r2SCAN+rVV10 gives MgSb3 (space group Pmm2) a states at the Fermi level of 0.30 per eV per atom.
r2SCAN gives BaNiSn₃ (space group I4mm) a states at the Fermi level of 0.38 per eV per atom.
r2SCAN gives La₆Cu₆O₁₇ (space group P312) a states at the Fermi level of 0.14 per eV per atom.
r2SCAN gives YbZnF₄ (space group P2₁/c) a states at the Fermi level of 0.93 per eV per atom.
r2SCAN predicts that GdPd₂Si (space group Pnma) has a states at the Fermi level of 0.40 per eV per atom.
r2SCAN gives ScCrRh₄Al₂ (space group P4/mmm) a states at the Fermi level of 0.48 per eV per atom.
r2SCAN gives Ti₄W₂Ge₅ (space group Ibam) a states at the Fermi level of 0.49 per eV per atom.
r2SCAN predicts that CaScPt (space group Pnma) has a states at the Fermi level of 0.87 per eV per atom.